Calculated properties

tetragonal Ru$_2$RhNi$_2$Al$_5$ [P4mm], (110) facet, 6.3-Å-thick slab | r2SCAN | surface energy: 2.08 J/m²
tetragonal CaLaCo$_4$As$_4$ [P4/mmm], (101) facet, 3.7-Å-thick slab | PET-OMat-S (machine-learned potential) | surface energy: 0.92 J/m²
monoclinic MoRuGe$_4$ [P2$_1$/m], (010) facet, 3.5-Å-thick slab | vdW-DF-C09 (remark: doubtful: it includes the strain energy of another functional's geometry) | surface energy: 1.67 J/m²
tetragonal BaAuIn$_3$ [I4mm], (100) facet, 7.1-Å-thick slab | r²SCAN+D3(BJ) | surface energy: 0.85 J/m²
monoclinic Pt$_3$Cu$_7$ [C2/m], (010) facet, 7.5-Å-thick slab | HSE06 (remark: doubtful: it includes the strain energy of another functional's geometry) | surface energy: 1.65 J/m²
rhombohedral Pb$_4$SnSe$_4$Te [R-3m], (11-20) facet, 8.7-Å-thick slab | r2SCAN | surface energy: 0.26 J/m²
rhombohedral BaIrNiCu [R3m], (11-20) facet, 8.4-Å-thick slab | HSE06 (remark: doubtful: it includes the strain energy of another functional's geometry) | surface energy: 1.28 J/m²
rhombohedral Mg$_4$NiAu$_2$ [R-3m], (10-10) facet, 3.9-Å-thick slab | r2SCAN | surface energy: 1.12 J/m²